First-principles data

trigonal RbCaScCl6 [P-31c, #163] was studied in r2SCAN+rVV10, where its average Bader volume per Rb atom equals 29.0 Å3, its average Bader volume per Ca atom equals 13.1 Å3, its average Bader volume per Sc atom equals 9.6 Å3 and its average Bader volume per Cl atom equals 35.3 Å3.

monoclinic MnH2Cl2 [C2/m, #12] was studied in r2SCAN+U+rVV10, where its μ0M equals 0.61 T.

β-RuP4 was studied in DFT-r2SCAN, where its elastic constant C44 equals 144 GPa, its elastic constant C55 equals 144 GPa, its elastic constant C66 equals 140 GPa, its elastic constant C14 equals -7.6 GPa, its elastic constant C15 equals -1.3 GPa and its elastic constant C16 equals -0.7 GPa.

tetragonal Ca2Cu4AlSi3 [P-4m2, #115] was studied in DFT-r2SCAN, where its λ at the reflectance dip equals 460 nm and its reflectivity at the bottom of the spectral dip equals 39 %.